Simulation summary

Task: estimate the r2SCAN result for Sr2PtSb2 [Cmc21].
Answer: volume per atom 30.5 A^3/atom

Task: estimate the r2SCAN+U result for Mg3VO4 [Cmmm].
Answer: volume per atom 9.5 A^3/atom

Q: What does r2SCAN+rVV10 give for RhCdBi [F-43m, #216]?
A: The volume per atom is 22.1 A^3/atom.

Task: estimate the r2SCAN result for HfTi4Ta4W [P4/m, #83].
Answer: volume per atom 17.8 A^3/atom